Calculated properties

compound & symmetry & case & theory & remark & result \\
\hline
Y2BiFeO7 & Imma & - & r2SCAN+U and HSE06 & has imaginary modes & electronic part of the relative permittivity (ε$_{el}$) 4.87; refractive index (RI) 2.21; optical birefringence 0.179; below-bandgap Fresnel reflectance 0.142; electronic polarizability 18.9 Å³ per formula unit; maximum polar-mode LO frequency ω$_{LO}$ 672 cm-1 \\
lanthanum magnesium titanate & No. 14 & electrons in the conduction band & r2SCAN + spin-orbit coupling & - & thermopower at 300 K for a doping level of 1e+18 cm⁻³ -641 μV/K; thermopower at 300 K for a doping level of 1e+19 cm⁻³ -444 μV/K; thermopower at 300 K for a doping level of 1e+20 cm⁻³ -258 μV/K; thermopower at 300 K for a doping level of 1e+21 cm⁻³ -130 μV/K \\
Ca2BiSbO6 & R3 & - & r2SCAN & signs depend on the cell's orientation & electronic term of the EO tensor element r$_{33}$ 1.18 pm/V; electronic term of the EO tensor element r$_{51}$ 0.45 pm/V; electronic term of the EO tensor element r$_{13}$ 0.45 pm/V; electronic term of the EO tensor element r$_{11}$ -0.16 pm/V; electronic term of the EO tensor element r$_{22}$ -0.21 pm/V; electronic term of the EO tensor element r$_{41}$ 0.00 pm/V \\
lanthanum diselenide & No. 14 & - & HSE06 + spin-orbit coupling & - & intrinsic carrier concentration at 600 K 8.2e+16 cm^-3; intrinsic carrier concentration at 900 K 1.2e+18 cm^-3 \\
Zn2OS & I-42d & holes & HSE06 + spin-orbit coupling & - & thermopower at 900 K for a doping level of 1e+18 cm⁻³ 784 μV/K; thermopower at 900 K for a doping level of 1e+19 cm⁻³ 586 μV/K; thermopower at 900 K for a doping level of 1e+20 cm⁻³ 391 μV/K; thermopower at 900 K for a doping level of 1e+21 cm⁻³ 215 μV/K \\
Al$_2$Ag$_2$Te$_3$S & No. 5 & - & r2SCAN+rVV10 & - & c$_v$ at 298 K 0.271 J/g·K \\
CaAl2Si2O8 & P21 & electrons & r2SCAN + spin-orbit coupling & - & thermopower at 600 K for a doping level of 1e+18 cm⁻³ -496 μV/K; thermopower at 600 K for a doping level of 1e+19 cm⁻³ -301 μV/K; thermopower at 600 K for a doping level of 1e+20 cm⁻³ -126 μV/K \\
europium bismuth sulfide EuBi$_2$S$_4$ & No. 62 & - & r2SCAN & - & ⟨ω$_{ph}$⟩ 141 cm-1; Debye temperature θ$_D$ from the average phonon frequency 270 K; width of the widest forbidden frequency range between phonon bands 0 cm-1; E$_{ZPE}$ 26.2 meV/atom; c$_v$ at 298 K 0.238 J/g·K \\